Cd5Se2Te3 [Imm2], (100) surface, 6.7 Å film; HSE06; average nearest-neighbour interatomic distance: 2.674 Å; film thickness measured between the outermost atomic centers: 4.984 Å; shortest interatomic distance: 2.591 Å
Ca2PdPtIn [C2]; r2SCAN; shear sound speed (polycrystalline): 2.002 km/s; elastic Debye temperature θ<sub>D</sub>: 235.5 K
Pb3P2Se6 [P-3]; PBEsol; harmonic mean of the directional hole effective masses: 0.281 mₑ; Hill shear modulus: 10.77 GPa; Hill-averaged Young's modulus: 29.45 GPa; C<sub>11</sub>: 50.07 GPa; C<sub>12</sub>: 31.12 GPa; C<sub>13</sub>: 27.67 GPa
(110)-oriented LaRhGe surface [I4<sub>1</sub>md, tetragonal], t<sub>film</sub> = 6.1 Å; PBEsol; vacuum work function: 2.5 eV
(100)-oriented La<sub>2</sub>Pd<sub>4</sub>P<sub>3</sub> surface [I-4m2, tetragonal], t<sub>film</sub> = 8.3 Å; r2SCAN+SOC (remark: doubtful: it includes the strain energy of another functional's geometry); surface energy: 1.4 J/m²
InPd₂Ce [P6₃/mmc]; HSE06; net spin moment: 0.2 μB per atom
Pd<sub>5</sub>GaP [P4/mmm, tetragonal], Zn substituting for Ga, on 1 of 4 sublattice sites; r2SCAN+D3(BJ)+SOC (remark: doubtful: it includes the strain energy of another functional's geometry); ΔE<sub>sub</sub>: 0.4 eV
Sr<sub>2</sub>AgCu<sub>3</sub>P<sub>4</sub> [P-4m2, tetragonal], neutral Ag interstitial, 30-atom host supercell; LDA; DOS within ~0.4 eV of E<sub>F</sub>: 0.322 states/eV per atom
Ti11Sb5 [C2], neutral B interstitial, 32-atom cell; HSE06; DOS within ~0.4 eV of E<sub>F</sub>: 0.601 states/eV per atom
Hf<sub>2</sub>SnSe<sub>6</sub>, vanadium substituting for Sn in a sheet, on 1 of 4 sublattice sites; HSE06; lattice parameter along the a axis: 6.528 Å; geometric thickness (center to center of the outermost atoms): 3.155 Å; doped-site bond distance d<sub>avg</sub>, averaged over the 6 nearest neighbours: 2.552 Å; per-atom area change ΔA/A<sub>0</sub>: -1.564 %
Rb2Cd5As4 [Cmcm], In substituting for Cd (site 3 of 3), 1 in 20; r2SCAN; lattice parameter along the a axis: 12.53 Å; lattice parameter b: 7.690 Å; c-axis lattice parameter: 12.57 Å; doped-site bond distance d<sub>avg</sub>, averaged over the 4 nearest neighbours: 2.729 Å; relative change in volume per atom: 0.870 %
Y<sub>3</sub>Sb<sub>2</sub>Se [P-3m1, trigonal], S substituting for Se, on 1 of 4 sublattice sites; HSE06; ΔE<sub>sub</sub>: -0.1 eV
CdSiN2 [I-42d]; PBEsol0; computed max. energy gap near E<sub>F</sub>: 3.725 eV; computed occupied-unoccupied gap: 3.725 eV
Y<sub>2</sub>Sc<sub>4</sub>InGaC<sub>2</sub> [I4/mmm, tetragonal]; LDA (remark: doubtful: it includes the strain energy of another functional's geometry); formation energy referenced to the P4/mmm phases of YSc<sub>2</sub>InC and YSc<sub>2</sub>GaC: 2.975 meV atom⁻¹
(110)-oriented MoRh<sub>2</sub>Zn surface [P4/mmm, tetragonal], t<sub>film</sub> = 5.9 Å; HSEsol (remark: doubtful: it includes the strain energy of another functional's geometry); surface energy: 2.7 J/m²
BaSrGe<sub>3</sub> [Cmcm, orthorhombic]; r2SCAN+D3(BJ)-ATM; ΔH<sub>f</sub>: -0.6 eV/atom